Relaxed structures from a DFT study of these cases:
- an O vacancy with added H near the interface of amorphous HfO2 on amorphous Al2O3
- an O vacancy near the interface of amorphous HfO2 on amorphous Al2O3

They can include metastable forms and reference structures, such as a clean host or a free molecule. Learned potentials proposed many of the starting structures, and made any amorphous part.

A periodic cell (Al52HHf40O157, charge +3), relaxed in r2SCAN:
250
Lattice="11 0 0 0 11 0 0 0 23.3476" pbc="T T T"
Al 3.317 7.152 0.046
O 0.756 4.513 0.148
Hf 0.052 6.552 0.218
Hf 1.2 9.487 0.348
Hf 4.7 2.292 0.458
O 9.675 3.091 0.502
O 2.43 0.153 0.561
O 3.752 5.447 0.564
O 7.093 7.28 0.633
Hf 8.184 1.842 0.818
Hf 4.512 9.986 1.027
O 10.029 8.207 1.146
Hf 8.073 8.947 1.099
O 1.716 7.591 1.218
O 4.409 7.801 1.383
O 7.481 4.988 1.541
O 8.547 10.97 1.52
O 0.957 1.915 1.658
Hf 5.38 5.816 1.835
O 6.281 9.778 1.943
O 4.412 1.137 2.04
O 5.073 3.752 1.957
O 10.21 5.656 2.022
Hf 0.067 3.747 2.117
O 0.863 9.818 2.368
Hf 2.292 0.685 2.737
O 7.091 1.768 2.671
O 3.425 9.908 2.708
O 1.658 4.357 3.02
Hf 2.91 7.952 3.102
Hf 10.704 8.208 3.12
O 8.444 8.994 3.188
Hf 8.433 5.241 3.265
O 3.964 6.267 3.438
Hf 7.366 10.881 3.387
O 9.51 3.454 3.485
O 6.626 6.461 3.469
Hf 5.212 2.595 3.643
O 1.217 7.05 3.74
O 3.366 1.825 4.096
O 9.427 6.895 4.196
O 7.027 3.985 4.299
O 1.153 0.847 4.404
O 8.938 0.566 4.481
O 4.413 4.173 4.604
Hf 2.499 5.126 4.592
Hf 7.518 7.894 4.733
O 10.756 9.081 4.945
Hf 8.32 2.51 4.975
O 3.116 8.457 5.017
O 6.362 1.564 5.128
O 6.713 9.813 5.142
Hf 10.693 0.031 5.432
Hf 5.644 5.557 5.474
O 1.745 3.484 5.573
O 7.682 6.005 5.722
O 5.678 7.579 5.709
O 4.088 0.187 5.963
Hf 2.499 1.571 6
O 9.984 4.987 6.116
O 1.275 6.025 6.129
Hf 10.481 7.124 6.106
Hf 4.527 9.215 6.096
O 10.19 2.048 6.252
O 8.663 8.364 6.321
O 3.769 5.652 6.619
O 4.081 2.738 6.803
O 1.31 10.974 6.799
O 8.017 3.151 6.853
Hf 5.479 1.244 7.133
Hf 0.545 4.036 7.068
Hf 7.753 9.865 7.241
O 9.751 10.627 7.317
O 6.158 4.983 7.416
Hf 8.296 5.054 7.36
O 0.783 8.213 7.397
O 7.532 0.84 7.525
Hf 2.41 6.916 7.728
O 5.754 10.062 7.685
O 1.528 2.343 7.905
O 9.629 6.653 7.944
O 3.641 8.615 7.877
Hf 9.238 1.75 8.054
Hf 4.46 4.212 8.197
O 1.57 5.144 8.431
Hf 0.533 10.006 8.355
O 3.85 0.69 8.499
O 9.956 3.718 8.543
O 5.657 2.61 8.717
O 8.242 9.194 9.1
O 4.027 5.991 9.293
O 10.604 0.77 9.431
Hf 4.346 9.913 9.386
O 8.078 5.57 9.53
Hf 2.437 1.645 9.58
Hf 9.286 7.612 9.676
O 2.049 10.326 9.7
O 3.082 3.561 9.799
O 8.129 2.399 9.915
H 7.185 5.484 9.906
O 1.886 7.219 9.869
O 5.83 8.497 10.048
O 10.852 8.733 9.955
O 6.024 0.052 10.192
Hf 2.09 5.254 10.418
Hf 9.222 3.938 10.483
Hf 6.006 2.107 10.642
O 5.761 4.117 10.929
O 0.12 5.011 10.939
Hf 4.655 7.092 10.859
Hf 7.309 9.756 10.968
O 4.037 1.39 11.052
O 3.595 8.84 11.087
Hf 1.523 8.727 11.31
Hf 10.496 0.799 11.431
O 8.322 7.896 11.371
O 1.535 1.393 11.492
O 8.45 0.32 11.693
O 10.252 2.822 11.86
O 3.229 6.083 11.96
O 8.289 4.71 12.133
O 6.15 6.558 12.136
O 0.115 10.036 12.133
Al 6.519 4.822 12.299
Al 3.01 0.836 12.365
Al 0.123 4.266 12.569
O 6.621 2.077 12.664
O 1.079 7.358 12.872
Al 7.413 7.581 12.935
O 6.788 9.286 12.896
O 2.291 10.331 13.118
O 1.7 3.988 13.186
Al 8.232 1.279 13.307
O 4.299 0.657 13.606
Al 2.745 6.561 13.621
O 10.001 0.677 13.662
O 10.287 5.324 13.71
O 8.873 7.393 13.887
Al 0.532 10.539 13.876
Al 8.58 4.525 14.024
O 6.727 4.584 14.027
Al 10.634 7.179 14.014
O 3.571 8.146 13.993
Al 5.725 1.54 14.116
O 8.867 2.775 14.183
Al 3.663 9.979 14.289
O 7.109 0.462 14.522
O 4.369 5.743 14.472
O 6.617 7.511 14.743
Al 6.821 9.679 14.664
O 0.21 9.061 14.817
O 0.989 1.079 14.91
Al 10.367 2.01 14.947
Al 1.615 4.154 14.923
Al 4.85 7.444 15.016
O 1.919 5.933 15.125
Al 5.422 4.535 15.196
O 5.171 9.575 15.309
O 5.325 2.71 15.421
O 0.004 3.639 15.522
Al 8.266 7.344 15.676
O 8.239 9.258 15.69
O 8.546 5.236 15.763
O 3.12 10.782 15.782
O 2.623 3.158 15.948
Al 2.312 1.317 16.043
O 10.205 7.054 15.971
O 9.621 1.189 16.326
Al 10.338 5.123 16.43
Al 0.19 8.476 16.481
Al 9.083 10.488 16.576
O 4.271 7.283 16.678
O 5.888 4.943 16.888
Al 2.394 6.318 16.879
Al 4.389 10.281 17.004
Al 5.61 2.336 17.211
O 1.689 7.944 17.223
Al 7.685 4.824 17.337
O 7.313 2.936 17.38
O 0.806 5.509 17.351
O 7.465 7.093 17.378
O 5.416 0.651 17.518
O 10.44 9.781 17.468
Al 8.604 1.795 17.621
O 2.575 1.544 17.742
Al 5.683 7.559 17.737
O 8.018 0.122 17.803
Al 2.649 3.365 17.805
O 9.624 4.437 17.947
O 3.253 5.151 17.933
O 5.555 9.266 17.946
O 3.024 10.086 18.224
O 4.496 3.144 18.407
Al 4.972 4.96 18.488
Al 2.172 8.693 18.738
Al 6.721 10.361 18.706
O 1.219 3.525 18.917
Al 0.237 5.03 19.024
O 7.648 5.18 19.107
O 9.225 2.125 19.194
O 5.397 6.595 19.156
Al 10.725 10.41 19.191
Al 2.741 0.518 19.269
Al 8.01 7.039 19.272
O 0.898 0.649 19.512
O 9.725 7.013 19.479
O 7.569 8.911 19.469
Al 8.844 3.91 19.624
O 0.685 9.021 19.634
O 1.133 6.283 19.962
O 3.083 7.934 19.992
O 6.704 0.47 20.169
Al 1.02 2.309 20.186
O 2.782 2.01 20.285
O 5.363 4.452 20.285
Al 3.995 3.231 20.443
Al 0.02 7.595 20.445
O 9.48 10.788 20.364
Al 8.298 1.305 20.548
O 10.318 4.289 20.544
O 3.802 10.656 20.583
Al 2.7 6.321 20.806
O 7.866 3.077 20.888
Al 5.754 6.122 20.987
O 7.298 7.024 21.032
O 2.984 4.543 21.148
Al 7.263 8.771 21.204
Al 4.008 8.894 21.193
Al 5.3 0.322 21.324
O 5.072 2.269 21.488
O 5.679 9.395 21.597
Al 6.408 3.505 21.68
O 4.345 6.971 21.743
O 0.487 2.417 21.892
Al 9.583 10.627 22.114
O 0.105 8.124 22.165
O 8.532 1.022 22.323
Al 10.389 3.876 22.338
O 6.391 5.122 22.418
O 8.409 9.332 22.447
O 1.948 6.362 22.45
O 9.45 5.559 22.713
O 3.134 8.96 22.83
Al 2.511 4.56 22.922
O 0.111 10.963 22.888
O 5.21 0.392 23.103
O 2.827 2.792 23.248
Al 1.345 1.538 23.268
O 6.644 2.734 23.332
Al 7.779 5.785 23.291

A periodic cell (Al52HHf40O157, charge +3), relaxed in r2SCAN:
250
Lattice="11 0 0 0 11 0 0 0 23.3476" pbc="T T T"
Al 3.283 7.147 0.061
O 0.73 4.508 0.168
Hf 0.02 6.546 0.252
Hf 1.156 9.482 0.342
Hf 4.668 2.263 0.454
O 9.648 3.086 0.514
O 2.386 0.146 0.568
O 3.722 5.438 0.558
O 7.086 7.253 0.636
Hf 8.153 1.838 0.797
Hf 8.023 8.947 1.033
Hf 4.454 9.97 1.035
O 10.003 8.22 1.129
O 1.685 7.589 1.232
O 4.377 7.803 1.384
O 8.56 10.983 1.478
O 7.436 4.961 1.577
O 0.933 1.925 1.67
O 6.285 9.813 1.77
Hf 5.316 5.808 1.859
O 4.373 1.106 2.042
O 5.023 3.736 1.959
O 10.142 5.623 2.015
Hf 0.022 3.747 2.149
O 0.795 9.874 2.351
O 7.011 1.766 2.606
Hf 2.265 0.694 2.744
O 3.36 9.886 2.73
O 1.605 4.407 3.037
Hf 2.788 7.953 3.135
Hf 10.549 8.39 3.126
O 8.406 9.031 3.14
Hf 8.407 5.265 3.293
Hf 7.33 10.891 3.318
O 3.833 6.256 3.37
O 6.547 6.421 3.496
Hf 5.203 2.582 3.63
O 9.5 3.477 3.555
O 1.014 7.209 3.811
O 3.338 1.882 4.079
O 9.359 6.964 4.192
O 1.154 0.826 4.43
O 7.054 3.997 4.366
O 8.88 0.577 4.49
O 4.475 4.198 4.593
Hf 2.578 5.031 4.594
O 6.213 9.724 4.595
Hf 7.393 7.951 4.689
O 10.684 9.156 5.014
O 6.373 1.595 5.143
Hf 8.319 2.531 5.06
O 3.084 8.385 5.064
Hf 10.647 0.105 5.468
O 1.748 3.457 5.576
Hf 5.718 5.533 5.559
O 7.713 6.095 5.755
O 5.647 7.534 5.787
O 4.086 0.23 5.92
Hf 4.574 9.264 5.938
Hf 2.52 1.571 6.025
Hf 10.7 7.156 5.97
O 1.426 6.021 6.089
O 10.101 5.106 6.222
O 8.377 8.767 6.157
O 10.219 2.061 6.257
O 3.852 5.581 6.684
O 4.143 2.765 6.81
O 1.331 10.991 6.819
O 8.156 3.281 6.916
Hf 5.522 1.253 7.085
Hf 0.635 4.085 7.112
O 0.954 8.204 7.339
Hf 8.392 5.229 7.417
O 9.821 10.666 7.415
O 7.615 0.913 7.451
O 6.264 4.986 7.483
Hf 7.833 9.921 7.553
O 5.806 10.116 7.551
Hf 2.593 6.947 7.695
O 9.566 7.071 7.737
O 1.6 2.376 7.893
O 3.755 8.647 7.877
Hf 9.317 1.822 8.088
Hf 4.6 4.17 8.256
Hf 0.567 9.948 8.312
O 3.854 0.698 8.443
O 1.546 5.29 8.474
O 10.153 3.685 8.61
O 5.739 2.547 8.721
O 4.12 5.926 9.318
O 8.443 9.255 9.298
Hf 4.441 9.97 9.342
O 10.732 0.833 9.453
O 8.448 5.639 9.514
Hf 2.443 1.617 9.565
Hf 9.373 7.512 9.712
O 2.072 10.329 9.694
O 3.099 3.534 9.8
O 8.201 2.444 9.93
O 2.221 7.302 9.946
O 0.019 8.604 9.917
O 5.904 8.491 9.995
O 6.185 0.026 10.059
Hf 2.206 5.256 10.391
Hf 9.247 4.04 10.461
Hf 6.101 2.054 10.648
Hf 4.631 7.183 10.814
O 4.106 1.237 10.983
O 5.706 3.987 10.998
Hf 7.374 9.729 11.024
O 0.235 5.193 11.052
O 3.733 9.016 11.13
Hf 1.642 8.9 11.217
Hf 10.523 0.883 11.421
O 8.357 7.889 11.412
O 1.606 1.397 11.521
O 8.483 0.335 11.701
O 10.353 2.9 11.854
O 3.238 6.097 12.004
H 0.513 6.655 12.045
O 8.304 4.733 12.144
O 6.093 6.564 12.121
O 0.138 10.099 12.072
Al 6.526 4.839 12.235
Al 3.075 0.768 12.329
Al 0.188 4.286 12.606
O 6.631 1.975 12.686
O 0.747 7.383 12.665
Al 7.385 7.545 12.926
O 6.783 9.261 12.929
O 2.297 10.264 13.09
O 1.766 4.038 13.243
Al 8.23 1.229 13.336
O 4.302 0.599 13.618
O 9.984 0.631 13.693
Al 2.996 6.335 13.72
O 10.31 5.323 13.752
Al 0.511 10.511 13.841
O 8.805 7.337 13.923
Al 8.576 4.503 14.003
O 6.73 4.552 13.98
O 3.529 8.061 14.02
Al 5.728 1.485 14.136
Al 10.541 7.198 14.071
O 8.873 2.749 14.167
Al 3.642 9.919 14.286
O 4.45 5.711 14.547
O 7.11 0.413 14.574
Al 6.813 9.631 14.691
O 6.595 7.494 14.775
O 0.217 8.977 14.759
O 0.985 1.037 14.896
Al 10.362 1.977 14.947
Al 1.604 4.133 14.977
O 1.952 5.914 15.132
Al 4.853 7.487 15.083
Al 5.497 4.481 15.211
O 5.141 9.504 15.311
O 5.341 2.672 15.428
O 10.994 3.602 15.532
Al 8.223 7.309 15.707
O 8.234 9.223 15.713
O 8.523 5.202 15.765
O 3.098 10.734 15.775
Al 2.299 1.279 16.041
O 2.62 3.118 15.962
O 10.169 7.044 15.991
O 9.617 1.178 16.336
Al 10.311 5.094 16.425
Al 0.176 8.46 16.473
Al 9.058 10.481 16.578
O 4.241 7.263 16.719
O 5.89 4.911 16.905
Al 2.387 6.303 16.9
Al 4.345 10.255 17.025
Al 5.602 2.304 17.223
O 1.665 7.925 17.224
O 0.788 5.486 17.331
O 7.302 2.91 17.392
Al 7.681 4.792 17.358
O 7.434 7.068 17.396
O 10.438 9.778 17.44
O 5.398 0.617 17.503
Al 8.606 1.788 17.631
O 2.556 1.505 17.741
O 8.002 0.118 17.805
Al 2.638 3.325 17.819
Al 5.658 7.54 17.776
O 9.601 4.42 17.946
O 3.234 5.116 17.939
O 5.523 9.247 17.953
O 2.982 10.065 18.227
O 4.483 3.112 18.406
Al 4.953 4.929 18.497
Al 2.135 8.67 18.746
Al 6.696 10.353 18.694
O 1.187 3.505 18.903
Al 0.22 5.02 19.02
O 7.632 5.16 19.119
O 9.224 2.117 19.203
O 5.36 6.564 19.171
Al 10.697 10.396 19.184
Al 2.702 0.499 19.279
Al 7.997 7.018 19.276
O 7.559 8.902 19.437
O 0.864 0.637 19.515
O 9.713 6.981 19.472
Al 8.828 3.898 19.642
O 0.645 9.001 19.63
O 1.121 6.272 19.949
O 3.055 7.922 19.996
O 6.67 0.46 20.153
Al 0.977 2.302 20.188
O 2.742 2.006 20.275
O 5.326 4.436 20.294
O 9.447 10.777 20.345
Al 8.264 1.294 20.535
Al 3.955 3.22 20.463
O 10.305 4.279 20.549
Al 10.996 7.573 20.454
O 3.758 10.645 20.577
Al 2.676 6.311 20.821
O 7.827 3.059 20.871
Al 5.731 6.112 20.999
O 7.264 7.027 21.006
O 2.946 4.532 21.157
Al 7.233 8.77 21.167
Al 3.975 8.883 21.196
Al 5.259 0.311 21.31
O 5.041 2.25 21.475
O 5.651 9.389 21.558
Al 6.374 3.492 21.671
O 4.317 6.961 21.75
O 0.461 2.415 21.9
Al 9.556 10.629 22.097
O 0.078 8.107 22.168
O 8.504 1.021 22.301
Al 10.372 3.877 22.356
O 6.39 5.109 22.407
O 8.383 9.327 22.402
O 1.914 6.356 22.459
O 9.425 5.545 22.72
O 3.094 8.952 22.826
Al 2.478 4.552 22.933
O 0.085 10.958 22.866
O 5.119 0.372 23.078
O 2.8 2.782 23.247
Al 1.315 1.537 23.279
O 6.599 2.72 23.314
Al 7.759 5.738 23.333

A periodic cell (Al52HHf40O157, charge +3), relaxed in r2SCAN:
250
Lattice="11 0 0 0 11 0 0 0 23.3476" pbc="T T T"
Al 3.323 7.147 0.038
O 0.761 4.507 0.15
Hf 0.068 6.548 0.207
Hf 1.189 9.472 0.343
Hf 4.691 2.285 0.455
O 9.675 3.097 0.504
O 3.763 5.433 0.543
O 2.415 0.141 0.575
O 7.15 7.265 0.627
Hf 8.181 1.854 0.803
Hf 8.096 8.946 1.036
Hf 4.508 9.979 1.009
O 10.091 8.243 1.11
O 1.744 7.577 1.197
O 4.42 7.798 1.368
O 8.6 10.993 1.48
O 7.476 4.962 1.551
O 0.952 1.913 1.666
Hf 5.356 5.798 1.842
O 6.334 9.805 1.765
O 4.409 1.132 2.039
O 5.063 3.744 1.97
O 10.203 5.667 2.017
Hf 0.062 3.748 2.124
O 0.894 9.798 2.378
Hf 2.287 0.67 2.741
O 7.069 1.771 2.653
O 3.455 9.905 2.722
O 1.652 4.364 3.022
Hf 2.882 7.965 3.093
Hf 10.668 8.226 3.111
O 8.465 8.996 3.132
Hf 8.437 5.252 3.267
Hf 7.389 10.873 3.298
O 3.927 6.266 3.393
O 9.523 3.471 3.519
O 6.609 6.436 3.48
Hf 5.2 2.583 3.652
O 1.181 7.068 3.725
O 3.347 1.842 4.086
O 9.405 6.918 4.209
O 7.071 4.017 4.348
O 1.152 0.814 4.423
O 8.889 0.551 4.528
O 4.437 4.191 4.59
Hf 2.521 5.13 4.578
Hf 7.438 7.949 4.689
O 6.324 9.75 4.662
Hf 8.325 2.524 5.03
O 3.105 8.417 5.032
O 10.767 9.087 4.954
O 6.367 1.637 5.193
Hf 10.675 0.033 5.461
Hf 5.693 5.557 5.485
O 1.763 3.496 5.58
O 7.699 6.108 5.793
O 5.67 7.562 5.753
Hf 4.589 9.277 5.941
O 4.097 0.24 5.954
Hf 2.506 1.571 6.012
O 1.304 6.06 6.112
Hf 10.529 7.174 6.07
O 10.03 5.062 6.237
O 8.524 8.654 6.184
O 10.226 2.047 6.25
O 3.798 5.662 6.604
O 4.115 2.748 6.792
O 1.312 10.994 6.835
O 8.109 3.218 6.908
Hf 5.517 1.273 7.133
Hf 0.608 4.074 7.093
O 6.174 4.936 7.4
Hf 8.317 5.157 7.431
O 0.852 8.238 7.382
O 9.804 10.658 7.394
Hf 7.84 9.872 7.518
O 7.582 0.873 7.56
O 5.812 10.083 7.561
Hf 2.49 6.995 7.665
O 9.545 6.954 7.829
O 3.717 8.655 7.846
O 1.628 2.384 7.934
Hf 9.314 1.789 8.063
Hf 4.457 4.237 8.149
O 1.706 5.176 8.413
Hf 0.561 9.995 8.393
O 3.895 0.699 8.464
O 10.111 3.667 8.594
O 5.637 2.656 8.818
O 4.189 5.938 9.343
O 8.417 9.179 9.26
Hf 4.379 9.933 9.336
O 10.658 0.796 9.473
O 8.341 5.597 9.536
Hf 2.508 1.646 9.601
O 2.088 10.364 9.699
O 2.091 7.273 9.829
Hf 9.377 7.454 9.769
O 8.148 2.447 9.919
O 3.141 3.59 9.944
O 5.893 8.536 10.025
O 10.973 8.622 9.988
O 6.181 0.019 10.055
Hf 2.108 5.328 10.408
Hf 9.228 4.035 10.452
Hf 6.198 1.933 10.613
Hf 4.678 7.164 10.83
O 0.113 5.171 10.922
O 4.126 1.215 10.994
H 4.504 3.943 11.034
Hf 7.389 9.706 11.018
O 3.656 8.929 11.088
O 5.449 3.891 11.296
Hf 1.576 8.762 11.338
O 8.345 7.878 11.425
Hf 10.55 0.884 11.453
O 1.615 1.405 11.523
O 8.468 0.348 11.685
O 10.341 2.907 11.858
O 3.274 6.117 11.942
O 8.193 4.627 12.133
O 6.129 6.549 12.133
O 0.146 10.082 12.106
Al 3.082 0.743 12.326
Al 6.459 4.834 12.368
Al 0.147 4.365 12.542
O 6.646 2.006 12.671
O 1.084 7.357 12.86
O 6.792 9.274 12.924
Al 7.404 7.559 12.961
O 2.311 10.278 13.109
O 1.739 4.168 13.164
Al 8.243 1.249 13.331
O 4.325 0.608 13.602
Al 2.738 6.519 13.607
O 10.008 0.671 13.665
O 10.24 5.349 13.676
O 8.868 7.415 13.91
Al 0.543 10.538 13.865
Al 8.569 4.495 14.02
Al 10.628 7.197 14.013
O 3.581 8.11 13.988
Al 5.738 1.505 14.126
O 6.718 4.568 14.075
O 8.864 2.754 14.19
Al 3.675 9.939 14.296
O 4.357 5.694 14.464
O 7.125 0.439 14.557
O 6.609 7.48 14.747
Al 6.819 9.66 14.692
O 0.209 9.058 14.804
O 1.008 1.087 14.879
Al 10.381 2.014 14.937
Al 1.629 4.186 14.915
Al 4.843 7.393 15.012
O 1.918 5.96 15.142
Al 5.398 4.495 15.22
O 5.17 9.555 15.325
O 5.316 2.67 15.43
O 0.014 3.658 15.479
Al 8.269 7.329 15.686
O 8.234 9.241 15.714
O 8.552 5.23 15.758
O 3.12 10.773 15.77
O 2.628 3.166 15.928
Al 2.326 1.319 16.02
O 10.212 7.05 15.971
O 9.648 1.191 16.324
Al 10.34 5.125 16.426
Al 0.193 8.475 16.476
Al 9.085 10.491 16.571
O 4.266 7.258 16.674
O 5.882 4.926 16.892
Al 2.395 6.321 16.889
Al 4.381 10.269 17.004
Al 5.615 2.316 17.223
O 1.687 7.944 17.225
Al 7.684 4.813 17.33
O 0.807 5.5 17.348
O 7.314 2.928 17.368
O 7.457 7.079 17.372
O 5.418 0.632 17.53
O 10.444 9.782 17.457
Al 8.621 1.804 17.61
O 2.581 1.544 17.72
Al 5.677 7.55 17.734
O 8.018 0.136 17.786
Al 2.646 3.362 17.797
O 9.624 4.423 17.933
O 3.252 5.14 17.933
O 5.543 9.254 17.949
O 3.01 10.086 18.21
O 4.497 3.134 18.407
Al 4.972 4.952 18.491
Al 2.166 8.695 18.738
Al 6.714 10.37 18.681
O 1.214 3.517 18.905
Al 0.239 5.026 19.019
O 7.651 5.176 19.096
O 5.388 6.589 19.149
O 9.23 2.13 19.187
Al 10.723 10.412 19.18
Al 2.737 0.519 19.254
Al 8.017 7.039 19.255
O 7.587 8.922 19.432
O 0.897 0.65 19.495
O 9.734 6.995 19.454
Al 8.846 3.911 19.62
O 0.677 9.02 19.627
O 1.142 6.279 19.947
O 3.082 7.933 19.984
O 6.702 0.471 20.152
Al 1.015 2.306 20.181
O 2.777 2.008 20.271
O 5.361 4.455 20.282
O 9.481 10.803 20.347
Al 3.993 3.226 20.432
Al 0.022 7.585 20.43
Al 8.291 1.311 20.531
O 10.322 4.286 20.538
O 3.797 10.654 20.56
Al 2.707 6.317 20.797
O 7.859 3.079 20.872
Al 5.764 6.127 20.98
O 7.297 7.04 20.996
O 2.981 4.535 21.135
Al 7.267 8.786 21.163
Al 4.009 8.895 21.181
Al 5.29 0.328 21.302
O 5.073 2.268 21.465
O 5.683 9.401 21.571
Al 6.402 3.507 21.667
O 4.349 6.969 21.733
O 0.486 2.413 21.89
O 0.117 8.103 22.145
Al 9.588 10.65 22.096
O 8.531 1.039 22.305
Al 10.395 3.875 22.337
O 6.415 5.126 22.401
O 1.954 6.349 22.439
O 8.427 9.338 22.398
O 9.461 5.549 22.709
O 3.132 8.959 22.815
Al 2.512 4.551 22.91
O 0.117 10.96 22.874
O 5.154 0.398 23.073
O 2.821 2.782 23.241
Al 1.339 1.53 23.273
O 6.628 2.735 23.319
Al 7.796 5.752 23.308
